DFT results

Formula & Symmetry & Case & Functional & Remark & Result \\
\hline
vacancy left by removing one Al atom from the Al/Ru-terminated (110) surface of Os$_{2}$Al$_{3}$-type Ru$_{2}$Al$_{3}$ & - & ideal cut & r2SCAN + transition-state theory with r2SCAN vibrations & this method missed its lab check on pure metals' adatoms; its lowest form is Ru vacancy plus Ru on Al's site; this ideal face wouldn't be stable in equilibrium; uses lower magnetic states in which it wasn't relaxed & log10 D$_{defect}$ (cm²/s) at 300 °C, ∥ [$\bar{1}$10] -8.5; log10 of the surface diffusion coefficient for mass transport times layer thickness, δD_s in cm³/s, at 100 °C along [$\bar{1}$10] for the stoichiometric crystal -43.1; log10 of the surface diffusion coefficient for mass transport times layer thickness, δD_s in cm³/s, at 300 °C along [$\bar{1}$10] for the stoichiometric crystal -31.4; log10 of the surface diffusion coefficient for mass transport times layer thickness, δD_s in cm³/s, at 400 °C along [$\bar{1}$10] for the stoichiometric crystal -28.1 \\
Pd2Al3 & P-3m1 & Al vacancy & RPBE + transition-state theory with r2SCAN vibrations & the same calculation in r2SCAN missed its lab check on diffusion in compounds & lg D of the migrating defect in the [001] direction (c axis), D in cm² s⁻¹, 300 °C -9.7 \\
Al$_{3}$Ir & P6$_{3}$/mmc & native Al interstitial (Al$_{i}$) & r2SCAN + transition-state theory with r2SCAN vibrations & this method missed its lab check on diffusion in compounds; may depend on the cell's size; may not be converged with the cell's size; uses lower magnetic states in which it wasn't relaxed; the crystal distorts easily, so it may depend on the cell & log10 of the defect diffusivity in the basal plane in cm²/s at 300 °C -9.0 \\
Si$_{2}$Ti & Cmcm & Ti monovacancy (V$_{Ti}$) & PBEsol + transition-state theory with r2SCAN vibrations & the same calculation in r2SCAN missed its lab check on diffusion in compounds; a lower path may exist & lg D of the migrating defect in the [001] direction (c axis), D in cm² s⁻¹, 300 °C -35.1 \\
Al$_{4}$Ca & I4/mmm & Ca on Al's site paired with one Al vacancy & PBEsol + transition-state theory with r2SCAN vibrations & the same calculation in r2SCAN missed its lab check on diffusion in compounds & log10 of the defect diffusivity in the basal plane in cm²/s at 300 °C -14.1 \\
the Ni vacancy on Al-terminated D513 Ni2Al3(0001) & - & ideal cut, lowest-energy termination & r2SCAN + transition-state theory with r2SCAN vibrations & this method missed its lab check on pure metals' adatoms; this ideal face wouldn't be stable in equilibrium & log10 of the single-defect diffusivity in cm² s⁻¹ at 300 °C -19.9; log10 surface mass diffusivity δD [cm³/s], stoichiometric crystal, 100 °C -44.3; log10 surface mass diffusivity δD [cm³/s], stoichiometric crystal, 300 °C -31.7; log10 surface mass diffusivity δD [cm³/s], stoichiometric crystal, 400 °C -28.2 \\
rhodium vacancy defect at the (011)-oriented surface of MnP-type RhSi terminated by silicon atoms & - & ideal cut, lowest-energy termination & RPBE + transition-state theory with r2SCAN vibrations & the same calculation in r2SCAN missed its lab check on pure metals' adatoms; a lower path may exist & log10 D$_{defect}$ (cm²/s) at 300 °C, ∥ [100] -15.5; log10 of the surface diffusion coefficient for mass transport times layer thickness, δD_s in cm³/s, at 100 °C along [100] for the stoichiometric crystal -48.9; log10 of the surface diffusion coefficient for mass transport times layer thickness, δD_s in cm³/s, at 300 °C along [100] for the stoichiometric crystal -34.4; log10 of the surface diffusion coefficient for mass transport times layer thickness, δD_s in cm³/s, at 400 °C along [100] for the stoichiometric crystal -30.4 \\
Pd adatom on the Pd/Si-terminated (10$\bar{1}$0) surface of Fe$_{2}$P-type Pd$_{2}$Si & - & ideal cut, lowest-energy termination & RPBE + transition-state theory with r2SCAN vibrations & the same calculation in r2SCAN missed its lab check on pure metals' adatoms; the vibrations may not be converged with the k-points; a lower path may exist; the crystal distorts easily, so it may depend on the cell; may be far off, as the crystal is nearly unstable & base-10 logarithm of the defect diffusion coefficient (cm²/s) across [001] at 300 °C -16.0; log10 of the surface mass-transport diffusivity δD (cm³/s) at 100 °C across [001], stoichiometric crystal -33.3; log10 of the surface mass-transport diffusivity δD (cm³/s) at 300 °C across [001], stoichiometric crystal -25.2; log10 of the surface mass-transport diffusivity δD (cm³/s) at 400 °C across [001], stoichiometric crystal -22.9 \\
the Si vacancy on Os/Si-terminated CsCl-type OsSi(110) & - & ideal cut & r2SCAN + transition-state theory with r2SCAN vibrations & this method missed its lab check on pure metals' adatoms; this ideal face wouldn't be stable in equilibrium; uses lower magnetic states in which it wasn't relaxed & log10 D$_{defect}$ (cm²/s) at 300 °C, ∥ [001] -6.7; log10 of the surface diffusion coefficient for mass transport times layer thickness, δD_s in cm³/s, at 100 °C along [001] for the stoichiometric crystal -52.6; log10 of the surface diffusion coefficient for mass transport times layer thickness, δD_s in cm³/s, at 300 °C along [001] for the stoichiometric crystal -37.5; log10 of the surface diffusion coefficient for mass transport times layer thickness, δD_s in cm³/s, at 400 °C along [001] for the stoichiometric crystal -33.3 \\
Si adatom on the mixed Ru/Si-terminated RuSi(110) surface (CsCl structure) & - & ideal cut & PBEsol + transition-state theory with r2SCAN vibrations & the same calculation in r2SCAN missed its lab check on pure metals' adatoms & base-10 logarithm of the defect diffusion coefficient (cm²/s) across [001] at 300 °C -6.2; log10 of the surface mass-transport diffusivity δD (cm³/s) at 100 °C across [001], stoichiometric crystal -20.8; log10 of the surface mass-transport diffusivity δD (cm³/s) at 300 °C across [001], stoichiometric crystal -17.1; log10 of the surface mass-transport diffusivity δD (cm³/s) at 400 °C across [001], stoichiometric crystal -16.0 \\
Al adatom on Al-terminated L12 Al3Sc(110) & - & ideal cut, lowest-energy termination & r2SCAN + transition-state theory with r2SCAN vibrations & this method missed its lab check on pure metals' adatoms & log10 D$_{defect}$ (cm²/s) at 300 °C, ∥ [001] -10.6; log10 of the surface diffusion coefficient for mass transport times layer thickness, δD_s in cm³/s, at 100 °C along [001] for the stoichiometric crystal -26.2; log10 of the surface diffusion coefficient for mass transport times layer thickness, δD_s in cm³/s, at 300 °C along [001] for the stoichiometric crystal -20.2; log10 of the surface diffusion coefficient for mass transport times layer thickness, δD_s in cm³/s, at 400 °C along [001] for the stoichiometric crystal -18.5 \\
Al$_{3}$Ni$_{5}$ & Cmmm & Ni monovacancy (V$_{Ni}$), with the a axis shorter than b & r2SCAN + transition-state theory with r2SCAN vibrations & this method missed its lab check on diffusion in compounds & base-10 logarithm of the a-axis defect diffusivity in cm²/s at 300 °C -14.4 \\